Computed values

| compound | symmetry | system | functional | mean CLTE, 300 K to 1400 K (MD, universal potential) [10⁻⁶/K] |
|---|---|---|---|---|
| Ca3Ga4Ni4 | I-43m, No. 217 | temperature: 1400 | PET-MAD, by classical dynamics | 15.9 |